Computed values

Formula; Symmetry; Theory; Remark; Energy of mixing from Au3Bi3In2Sn and Au3Cu3In2Sn in the P3m1 structure [meV/atom]
Au3CuBi2In2Sn; P3m1, #156; DFT-LDA; doubtful: the cell and its end members may not have kept one structure; 45.00